Computed values

At the rev-vdW-DF2 level, an ordered monolayer of the aminosilane C10H17NSi (O-H* + R-SiMe2(NMe2) → O-SiMe2R* + HNMe2, R = phenyl) on OH/NH-terminated β-Si3N4(0001) (6.0 and 6.0 nm⁻², respectively) (2 molecules per nm², 1 per cell) (remark: this kind of calculation missed its lab check; such changes were mostly too negative) shows a coating-induced vacuum level shift without band bending of -1.11 eV.
At the r2SCAN+rVV10 level, the reaction O-H* + Mo(NtBu)2(NMe2)2 → O-Mo(NtBu)(NHtBu)(NMe2)2* (Mo(NtBu)2(NMe2)2 = bis(tert-butylimido)bis(dimethylamido)molybdenum) on a-Ta2O5 (4.7 OH/nm²) (1.27 nm² cell) (remark: crowded by its periodic images; one patch of a glass that a learned potential made; the slab has a lower form) shows a dTS(H–N) of the bond formed in the reaction of 1.41 Å, a dTS(Mo–O) of the bond formed in the reaction of 3.29 Å, an O–H separation at the saddle point for the bond that breaks of 1.11 Å and a minimum possible magnitude of the transition state's imaginary frequency of 112 cm-1.